We ran PBEsol on r²SCAN geometries on an N vacancy (4.2 Å into the electrode from the electrode's outer plane; nearest its centre are Ti at 2.2 Å, Ti at 2.2 Å and Ti at 2.2 Å) in a stack of monoclinic HfO2(010) between TiN(001) electrodes (remark: atoms' shifts narrowly missed their lab check; one small model of the interface; the stack has a lower, rebuilt form) and found that its initial-state ΔBE(Ti 2p) due to the defect (avg. of 5 atoms, lower ΔBE of 2 site types 2.2 Å from defect center) is -0.29 eV, its defect-induced ΔE_B(Ti 2p) (initial state, one atom 2.2 Å from the defect center, higher of 2 distinct values there) is -0.25 eV, its mean initial-state N 1s core-level shift (CLS) in binding energy due to the defect for 2 atoms at 2.9 Å from its centre is 0.07 eV, its mean initial-state N 1s core-level shift (CLS) in binding energy due to the defect for 8 atoms at 3.0 Å from its centre is 0.05 eV and its change in initial-state N 1s binding energy caused by the defect at one atom 3.1 Å from its centre is 0.00 eV.

We ran r²SCAN on HSE06 geometries on a complex of Cl at the O position and Cl at the O position in corundum (aluminium oxide) (charge +1, spin 1/2, about C1 symmetry, nucleus: O with 4 Al at 1.84 to 1.97 Å, 2.6 Å from the atom with the most spin) (remark: this charge is never the stable one; in a test radical the isotropic part was over 25% off the all-electron value) and found that its ¹⁷O Fermi contact term is -134 MHz and its anisotropic ¹⁷O hyperfine coupling constant b (A∥ = a + 2b) is -12.4 MHz.

When the P_Si defect near the interface of a HfO₂/SiO₂ stack on Si-strained Si₀.₇₅Ge₀.₂₅(001) (interface 1 (upper (001) face of Si₀.₇₅Ge₀.₂₅ under SiO₂), 2.1 Å into Si₀.₇₅Ge₀.₂₅) is calculated with HISS (remark: one site in one model; one charge is only metastable; includes a wider rearrangement of the stack; the same calculation in HSE06 missed its lab check), the 0/-1 CTL relative to the Si₀.₇₅Ge₀.₂₅ VBM is 1.33 eV.

When the reaction AlCl₃* → AlCl₂* + Cl* on Al/Rh-terminated RhAl(110) precovered with 5.9 Cl per nm² (supercell area of 1.01 nm²) is calculated with harmonic transition-state theory on rev-vdW-DF2 (remark: this method missed its lab check on clean surfaces' barriers; the saddle has no imaginary mode on a rigid slab; the layer rearranges into a higher form than its reference, and a lower one may exist; any barrier to entering the layer is left out; may be too fast, as any rise to the separated fragments isn't counted), the common logarithm of the reaction probability per surface collision from the gas phase at 300 °C, layer blocking not included is -0.2.

When H loss from SiHCl₃* to give SiCl₃* and H* on the Si-terminated (111) facet of NiSi₂ already carrying 8.7 Cl adatoms per nm² (supercell area of 1.15 nm²) is calculated with r²SCAN+rVV10//rev-vdW-DF2 (remark: the same calculation in rev-vdW-DF2 missed its lab check on clean surfaces' barriers; the surface itself rearranges; the barrier may be too high, as the path starts above the reactants' lowest state; the layer rearranges into a higher form than its reference, and a lower one may exist), the forward barrier E_a,fwd, referenced to the adsorbed reactant is 2.87 eV.

When O_i near the interfaces of the Hf₀.₅Zr₀.₅O₂/SiO₂/Si(001) stack (1.7 Å into the amorphous Hf0.5Zr0.5O2 from interface 2, the first interface of SiO2 with Hf0.5Zr0.5O2, bonded to 1 Si + 1 Zr at charge -2) is calculated with HISS (remark: one site in one model; shallow levels aren't counted; the defect moves or rebonds away from this site), the stable defect charge state q from VBM to CBM of Si is -2 e.

When an O atom (bonded to 1 In, 1 Ga and 2 Zn; 3.02 Å from the defect) at an O vacancy (charge 0; the missing O was bonded to 2 In and 1 Ga; nearest metals In at 1.5 Å, In at 2.0 Å, Ga at 2.1 Å, Ga at 3.2 Å and Zn at 3.4 Å) in amorphous In-Ga-Zn-O (In:Ga:Zn = 2:1:2) is calculated with LAK on r²SCAN geometries (remark: such values missed their lab check; a learned potential made the glass), the C_Q(¹⁷O) is 1.54 MHz.

When a recoiling S atom in MoS2 (2H polytype, bonded to 3 Mo, 150-atom cell at 0 K, at r2SCAN+rVV10's lattice, kicked about 3° off the line of one of its bonds, away from that neighbour, 98° from pointing at a bonded neighbour, 133° from the c axis, on a line that passes 0.2 Å from the S atom 4.8 Å ahead) is calculated with r²SCAN molecular dynamics (remark: not checked against measurements), the stored energy of the relaxed damage for a recoil energy of 9.09 eV is 6.01 eV and the stored energy of the relaxed damage for a recoil energy of 9.95 eV is 6.05 eV.

We ran GGA-PBEsol on the band of the skeletal bend at N bonded to two C and Si (the higher in wavenumber of 2 such; one mode per cell) at the reacting site before the step O-H* + O-SiH2(NEt2)* → (O)2SiH2* + HNEt2 (earlier: SiH2(NEt2)2 binds at O-H and loses NEt2 as HNEt2) on OH-terminated amorphous InGaZnO₄ (6.9 OH nm⁻²) (1.2 nm² surface cell) (remark: not checked against measurements; one small patch, and a learned potential made the glass) and found that its IR intensity per cell from the dynamic dipole normal to the surface is 0.2 km/mol.

When a Zn atom (neighbours O at 1.87, 1.90 and 2.17 Å; H at 1.62 Å; nearest metal Zn at 2.95 Å; 1.62 Å from the defect) at an O vacancy holding one H (charge +1; as H on metal; the missing O was bonded to 1 Ga and 2 Zn; nearest metals Zn at 1.7 Å, Zn at 1.8 Å, Ga at 2.9 Å, Zn at 3.0 Å and Zn at 3.5 Å) in amorphous Ga-Zn oxide (Ga:Zn = 1:5) is calculated with LAK on r²SCAN geometries (remark: such values missed their lab check; a learned potential made the glass), the ⁶⁷Zn quadrupole coupling constant (C_Q) is 32.7 MHz and the electric-field-gradient (EFG) asymmetry η is 0.43.

We ran r²SCAN on HSE06 geometries on a complex of Ti at the Zr position and C at the O position in monoclinic zirconium oxide (charge +1, spin 1/2, on the O site with 3 Zr at a mean 2.09 Å, about C1 symmetry, nucleus: Zr with 7 O at 2.03 to 2.38 Å, 3.16 Å from the atom with the most spin) (remark: hardly checked against measurements for such a metal; this charge is never the stable one; the isotropic part lacks core polarization; in a test radical the isotropic part was over 25% off the all-electron value) and found that its b(⁹¹Zr) (axial hf coupling, A∥ = a + 2b) is -2.33 MHz.

When a Zr atom (bonded to 3 N and 5 C, and to Si and Ni of the surface) of intact adsorbed ZrCp(NMe2)3 on clean (010) face of orthorhombic NiSi (Pnma, shortest axis b) (adsorbate coverage of 0.44 per nm²) is calculated with PBEsol ΔSCF on r²SCAN+rVV10 geometries (remark: not checked against measurements; the thin slab distorts; the surface is metastable, as it has a lower form; partly dissociated, with a bond stretched by over 18%; less sure for a transition metal in a compound), the core-level Zr 3d5/2 binding-energy shift (relative to Zr bonded to 3 N and 5 C in gaseous ZrCp(NMe2)3, after adding the adsorbate-free surface's work function) is 0.18 eV.